Computed values

crystal & symmetry & case & theory & result \\
\hline
Co2N & Pnnm & +5.4% shear strain between [010] and [100] & HLE17 & N(E) within ~0.2 eV of E$_F$ 0.786 states/eV per atom \\
CuPtW & P4/nmm, tetragonal & -2% equibiaxial strain in (110) & HSE06 hybrid DFT & N(E) within ~0.2 eV of E$_F$ 0.326 states/eV per atom; strain-induced change in total energy 10.36 meV atom⁻¹; average in-plane stress (tensile positive) -5.917 GPa \\
Ga2Al2N3As & P3m1 & at 10 GPa & MN15-L & N(E) within ~0.2 eV of E$_F$ 0.137 states/eV per atom \\
PdPt2Bi2 & R-3m & - & r2SCAN+SOC & N(E) within ~0.2 eV of E$_F$ 0.445 states/eV per atom \\